titanium cluster (n = 4) on a bare GaN(10-10) substrate, most stable cluster geometry obtained, surface reaction not included by DFT-PBEsol (remark: the same calculation in r2SCAN+rVV10 missed its lab check; rests on an intact structure that is metastable against reacting with the surface; the flat form isn't level) => energy per atom relative to the bulk metal 0.71 eV, binding energy per atom against free atoms (positive if bound) 5.11 eV
supported Co5 cluster on low-cristobalite SiO2(101) covered with OSiMe3 at 2.4 groups/nm² and OH at 2.4 groups/nm², most stable cluster geometry obtained, surface reaction not included by r²SCAN+rVV10 (remark: this method missed its lab check; may include a change of the surface itself; an atom lies within the surface; rests on an intact structure that is metastable against reacting with the surface; the reference is hcp Co, though this method puts fcc lower) => energy per atom relative to the bulk metal 2.42 eV
2-atom Mo nanocluster on W(110) with O occupying threefold hollows in a (2×1) superstructure at 50% of a monolayer, lowest-energy configuration found, surface reaction allowed by r²SCAN+rVV10 (remark: this method missed its lab check; it reacts with the surface, and a lower structure may well be missing) => energy per atom relative to the bulk metal 1.00 eV
Pt_6 on β-Si3N4(10-10) (4.5 NH2 nm⁻² and 4.5 NH nm⁻²), most stable cluster geometry obtained, surface reaction not included by rev-vdW-DF2 (remark: the same calculation in r2SCAN+rVV10 missed its lab check; a lower flat form between the capping groups may have been missed; rests on an intact structure that is metastable against reacting with the surface; the flat form isn't level) => energy per atom relative to the bulk metal 1.61 eV, energy to split into adsorbed clusters of 4 and 2 atoms 2.84 eV, energy to split into adsorbed clusters of 3 and 3 atoms 2.00 eV
zinc cluster (n = 4) on a bare InP(110) substrate, most stable cluster geometry obtained, surface reaction not included by r²SCAN+rVV10 (remark: this method missed its lab check; the flat form isn't level) => energy per atom relative to the bulk metal 0.58 eV, binding energy per atom against free atoms (positive if bound) 1.11 eV, energy to split into adsorbed clusters of 2 and 2 atoms 0.28 eV
Nb_5 cluster supported on a MoTe2 monolayer, most stable cluster geometry obtained, surface reaction not included by rev-vdW-DF2 (remark: the same calculation in r2SCAN+rVV10 missed its lab check) => energy per atom relative to the bulk metal 2.47 eV
a 4-atom Co cluster on hydroxylated monoclinic HfO2(-111), with 2.3 terminal OH and 2.3 bridging OH per nm², lowest form found, unreacted with the surface by r²SCAN+rVV10 (remark: this method missed its lab check; the reference is hcp Co, though this method puts fcc lower) => energy per atom relative to the bulk metal 1.90 eV
palladium cluster (n = 3) on a bare RuAl(110) substrate, most stable cluster geometry obtained, surface reaction not included by RPBE (remark: the same calculation in r2SCAN+rVV10 missed its lab check; this method wrongly makes the bulk metal magnetic) => energy per atom relative to the bulk metal -0.19 eV
a 6-atom Ni cluster on bare wurtzite ZnO(10-10), lowest form found, unreacted with the surface by DFT-PBEsol (remark: the same calculation in r2SCAN+rVV10 missed its lab check) => energy per atom relative to the bulk metal 1.55 eV, binding energy per atom against free atoms (positive if bound) 3.91 eV, energy to split into adsorbed clusters of 4 and 2 atoms 1.91 eV
2-atom Re nucleus on a substrate-free MoS2 monolayer with one S vacancy for every 16 top S sites, most stable cluster geometry obtained, surface reaction not included by r²SCAN+rVV10 (remark: this method missed its lab check; rests on an intact structure that is metastable against reacting with the surface; the flat form isn't level) => energy per atom relative to the bulk metal 3.38 eV, binding energy per atom against free atoms (positive if bound) 4.58 eV
a 2-atom Fe cluster on Si(111), with one CH3 on each top Si atom, lowest form found, unreacted with the surface by rev-vdW-DF2 (remark: the same calculation in r2SCAN+rVV10 missed its lab check; an atom lies within the surface; the lowest form lies wholly beneath the top layer; the flat form isn't level) => energy per atom relative to the bulk metal 1.58 eV, binding energy per atom against free atoms (positive if bound) 3.45 eV